Calculated properties

r2SCAN gives Al₂Li₂Ni₃ (space group I4/mmm) a ΔE_f of -0.38 eV/atom. r²SCAN+rVV10 gives CoGa₄Mg (space group Pmma) a ΔE_f of -0.17 eV/atom. r²SCAN+rVV10 predicts that BiRbSr (space group P4/nmm) has a lowest antisite pair formation energy of 1.27 eV. r2SCAN predicts that the (116) surface of BaSr2AgCdS3F3 (space group P-4m2) has a γ_surf of 0.61 J/m2. r²SCAN+U, scaled to measurement gives double perovskite CaO₆Sr₂W (space group P2₁/c) a Mn²⁺ luminescence energy from r2SCAN+U of 1.83 eV. r2SCAN gives Hf₃MoN₆ (space group Ia3̄) a net magnetic moment μ of 0.00 μB/atom. r²SCAN+rVV10 predicts that Sc2SiTe (space group R-3m) has a ΔE_f of -1.09 eV/atom. vdW-DF-cx predicts that NiPd₂Te₄ (space group P3m1) has an atomic volume of 21.7 Å³/atom. r2SCAN predicts that CsNaNb₁₆O₃₂Sr₆ (space group Pm) has a density of 5.71 g/cm3, a ΔE vs. competing phases of 22 meV per atom, an E_coh per atom of 6.48 eV/atom and an electronic density of states at the Fermi level N(E_F) of 0.08 per eV per atom. r2SCAN predicts that Li₂Si₄O₉ (lithium tetrasilicate) (space group C2/c) has a density of 2.44 g/cm3, a ΔE vs. competing phases of 5 meV per atom and an E_coh per atom of 6.06 eV/atom. r2SCAN gives Ge₄Mn₃Pd₂ (space group Pm) an atomic volume of 16.3 Å³/atom. r2SCAN gives rock salt niobium carbide (space group Fm3̄m) a Wulff-averaged surface energy of 1.54 J/m2, a percentage area of the main crystallographic form in the equilibrium habit of 100 %, a flatness of the equilibrium crystal shape of 1, an elongation of the Wulff polyhedron of 1 and an energy of formation for a particle 5 nanometres in size of -0.475 eV/atom. As measured, it has a mean surface energy of 2.35 J/m². LDA against the same structure relaxed again gives B2 NiGa (space group Pm-3m) (compare: structure) a LDA energy relative to the lower-energy structure reported for its trial of 22 meV per atom. r2SCAN predicts that CsHf2N3 (space group P63/mmc) has a net magnetic moment μ of 0.00 μB/atom. HSE06 predicts that Al₃C₃Y (space group R3m) has a computed E_g of 0.98 eV. HSE06 gives Ba₂NbO₆Rh (space group Fm3̄m) a computed band gap including spin-orbit coupling of 2.81 eV and a ΔE vs. competing phases of 12 meV per atom. the study of a defect (r²SCAN+rVV10, along one configuration coordinate) predicts that P on S's site in realgar (As4S4) (space group P21/c) has a HR factor of the defect of 8.3 and an acceptor-related photoluminescence bandwidth (room temperature) of 0.24 eV. r2SCAN predicts that HfMnSi (space group P6̄2m) has an atomic volume of 15.7 Å³/atom. r2SCAN gives HfLu₃O₁₂V₄ (space group P2₁/m) a shear modulus of 83 GPa and a Young modulus of 218 GPa. r²SCANh predicts that Cd₇Cu₁₆PtS₂₄Si₈Te₈ (space group Cm) has an atomic volume of 20.9 Å³/atom. r2SCAN predicts that a (131)-oriented B₆Ta₅ surface (space group Cmmm) has a γ_surf of 2.95 J/m2. r²SCAN+rVV10 predicts that Gd₃Ir₂Te (space group Pmn2₁) (remark: the magnetic order is undecided) has a maximum local magnetic moment of 7.06 Bohr magnetons, a magnetisation μ_0M of 1.72 T, an absolute spin polarisation at the Fermi level of 14 % and an energy advantage of parallel spin alignment over the best alternative arrangement of -0.3 meV per magnetic atom. r2SCAN predicts that Cd₃Zr₂ (space group I4/mmm) (remark: the magnetic order is undecided) has a net magnetic moment μ of 0.29 μB/atom. r²SCAN+U+rVV10 predicts that VO[BO2F(OH)] (space group P-1) has a density of 2.70 g/cm3 and a ΔE vs. competing phases of 94 meV per atom.